{"formula": "w-BN", "case": "-1% biaxial strain in the (10-10) plane", "xc": "GGA-PBEsol", "lowest zone-center optical phonon frequency (negative if imaginary) [1/cm]": 468.4}
{"formula": "TiSiN₂O", "sg": "No. 9", "xc": "SevenNet-l3i5 (machine-learned potential)", "lowest zone-center optical phonon frequency (negative if imaginary) [1/cm]": 130.3}
{"formula": "InS", "case": "2D sheet", "xc": "PET-MAD-S 1.6 (machine-learned potential)", "lowest zone-center optical phonon frequency (negative if imaginary) [1/cm]": 38.96}
{"formula": "tetragonal BaTiO₃", "case": "+2.4% biaxial strain in the (100) plane", "xc": "GGA-PBEsol", "lowest zone-center optical phonon frequency (negative if imaginary) [1/cm]": -218.6}
{"formula": "SrCaW₂Se₆", "sg": "No. 123", "xc": "PET-OMAD-S (machine-learned potential)", "lowest zone-center optical phonon frequency (negative if imaginary) [1/cm]": -95.04}
{"formula": "Mg₄Cl₅F₃", "sg": "No. 215", "xc": "PET-MAD-S 1.6 (machine-learned potential)", "lowest zone-center optical phonon frequency (negative if imaginary) [1/cm]": -196.4}
{"formula": "CdZnSSe", "sg": "No. 25", "case": "+0.75% biaxial strain in the (100) plane", "xc": "r²SCAN", "lowest zone-center optical phonon frequency (negative if imaginary) [1/cm]": 62.51}
{"formula": "wurtzite AlN", "xc": "BLYP", "lowest zone-center optical phonon frequency (negative if imaginary) [1/cm]": 244.4}